DFT results

| crystal | space group | case | functional | remark | result |
|---|---|---|---|---|---|
| Ti-doped polar orthorhombic ZrO2 (Pca2₁) with Ti on 6.25% of cation sites | - | (111) film at +2% biaxial strain, one quasi-random Zr30Ti2O64 cell, uniform polarization reversal with the polar and spacer layers swapping roles | r²SCAN+rVV10 | this method missed its lab check; real films switch at far lower fields | intrinsic coercive field from the path's steepest slope (forward) 7.1 MV/cm; intrinsic coercive field from the path's steepest slope (backward) 6.7 MV/cm |
| electron-impact ion-pair formation from gas-phase NbF5(NH3) producing NbF5⁻ and NH3⁺ | - | - | r²SCAN-D4//ωB97X-D3(BJ) | not checked against measurements | thermochemical threshold energy at 0 K 9.56 eV |
| β-Si3N4(0001) surface terminated with 6.0 OH nm⁻² and 6.0 NH nm⁻² | - | dimethylbis(methylcyclopentadienyl)hafnium adsorbed, 1.50 nm² cell | optB88-vdW//r²SCAN+rVV10 | not checked against measurements; the slab has a lower form | molecular adsorption energy (negative if bound) -0.92 eV |
| amorphous In-Ga-Zn-O (In:Ga:Zn = 10:1:1) | - | O atom (neighbours In at 2.08 Å (which has 5 O), In at 2.17 Å (5 O), In at 2.31 Å (6 O), In at 2.42 Å (6 O); 2.47 Å from the defect) at an O vacancy (charge +2; the missing O was bonded to 4 In; nearest metals In at 2.3 Å, In at 2.4 Å, In at 2.4 Å, In at 2.8 Å and In at 3.4 Å), 1 eV broadening, energy scale calibrated to ZnO's measured peak | LAK with a full core hole on r²SCAN geometries | not checked against measurements; a learned potential made the glass | peak cross-section of the O K-edge absorption (1st of 4 peaks) 0.87 Mb; peak cross-section of the O K-edge absorption (2nd of 4 peaks) 0.64 Mb; peak cross-section of the O K-edge absorption (3rd of 4 peaks) 0.58 Mb; peak cross-section of the O K-edge absorption (4th of 4 peaks) 0.46 Mb |
| RhI3 adsorbed on Si-terminated MnP-type RhSi(011) (axes b < a < c) | - | - | rev-vdW-DF2 | this method missed its lab check | adsorption energy (negative if bound) -5.14 eV; formation energy (against Rh(s), HI(g) and H2(g)) -4.05 eV |
| AlHBr2 adsorbate on W(110) | - | - | rev-vdW-DF2 | some starts fell apart, so it may be short-lived | shortest bond from adsorbate Al to surface W 2.61 Å; shortest bond from adsorbate Br to surface W 2.90 Å; shortest bond from adsorbate H to surface W 1.83 Å; Al-Br bond length within the adsorbate 2.40 Å; Al-H bond length within the adsorbate 1.78 Å |
| amorphous In-Ga-Zn-O (In:Ga:Zn = 1:3:2) | - | O atom (neighbours Ga at 1.86 Å (which has 5 O), Ga at 1.89 Å (4 O), Zn at 2.02 Å (4 O); 2.46 Å from the defect) at interstitial H (charge 0; as H on metal; nearest metals Zn at 1.8 Å, Ga at 2.4 Å, Ga at 2.6 Å, Ga at 3.1 Å and Ga at 3.3 Å) | LAK on r²SCAN geometries | a learned potential made the glass; this form is never the stable one in HSE06 | net s spin on the atom (in its PAW sphere) 0.004 electrons; net p spin on the atom (in its PAW sphere) 0.048 electrons |
| gas-phase dissociative ionization e⁻ + GaMe(NMe3) → GaMe⁺ + NMe3 + 2 e⁻ | - | - | ωB97M-V//ωB97X-D3(BJ) | not checked against measurements | thermochemical threshold energy at 0 K 8.26 eV |
| sublimation 1/2 Ga2(C6H9F3NO)2(Me)4(s) → GaC8F3H15NO(g) (C6H9F3NO has SMILES CC(C)(C)N=C([O-])C(F)(F)F) | - | molecular crystal, space group P21/c, 2 formula units per primitive cell, hypothetical packing copied from the Al analogue, an ordered model of a disordered crystal | r²SCAN-D4//rev-vdW-DF2 | the same calculation in rev-vdW-DF2 missed its lab check on differences between like compounds | static sublimation energy (no vibrations) 82.1 kJ/mol; sublimation enthalpy at 298 K (estimated as the static energy minus 2RT) 77.2 kJ/mol |
| N on S's site in free-standing monolayer 1T-SnS2 | - | - | r²SCAN+rVV10 + spin-orbit coupling | the same atoms are lower as another defect; such values missed their lab check | transition level above valence band (+2/+1) -0.11 eV; transition level below conduction band (+2/+1) 2.07 eV; transition level relative to the vacuum level (+2/+1) -7.22 eV; transition level above valence band (+1/0) -0.14 eV; transition level below conduction band (+1/0) 2.09 eV; transition level relative to the vacuum level (+1/0) -7.25 eV |
| Re2Al | I4/mmm, tetragonal | rhenium vacancy defect | RPBE + transition-state theory with r²SCAN vibrations | the same calculation in r2SCAN missed its lab check on diffusion in compounds; the path's top is no true saddle, so the barrier is a little low | log10 of the defect's own diffusion coefficient in cm²/s at 300 °C (along c) -31.0 |
| titanium aluminide | P4/mmm, tetragonal | sulfur interstitial migration, in the fastest direction, along [001] | r²SCAN + harmonic transition-state theory | not checked against measurements; run without spin, though r2SCAN would give the crystal moments; most of the impurity would be trapped at vacancies, so a measured diffusivity would be lower | log10 of the diffusivity in m²/s (100 °C) -32.2; log10 of the diffusivity in m²/s (400 °C) -20.2; log10 of the diffusivity in m²/s (800 °C) -14.6; activation energy of diffusion (Arrhenius slope at 400 °C) 1.99 eV; log10 of the diffusion prefactor D0 in m²/s (400 °C) -5.3 |
| dissociative electron ionisation of isolated Sb(CF3)3 (products: Sb(CF3)2, CF3⁺, 2 e⁻) | - | - | r²SCAN-D4//ωB97X-D3(BJ) | not checked against measurements | thermochemical threshold energy at 0 K 11.29 eV |
| clean GaP(110) | - | reaction Si (adatom) + Ga (top layer) → Si (top layer) + Ga (adatom) (an adatom's exchange into the top layer), 1.25 nm² cell | rev-vdW-DF2//r²SCAN+rVV10 | not checked against measurements | reaction energy -1.09 eV |
| HfSiO4 | I41/amd | vacancy of O, charge -3, spin 1/2, about Cs symmetry, nucleus: Hf with 8 O at 2.09 to 2.38 Å, 5.79 Å from the atom with the most spin | DD-PBE0 on HSE06 geometries | the state is in doubt | net spin on the atom (in its Voronoi cell) 0.010 electrons |
| TiCl3 adsorbed on the Si-terminated C54 TiSi2(111) surface | - | - | detailed balance with unit sticking on optB88-vdW//rev-vdW-DF2 | the same calculation in rev-vdW-DF2 missed its lab check on binding energies | log10 of the desorption rate constant in s⁻¹ (200 °C) -3.3; log10 of the desorption rate constant in s⁻¹ (300 °C) 0.2; log10 of the desorption rate constant in s⁻¹ (400 °C) 2.6 |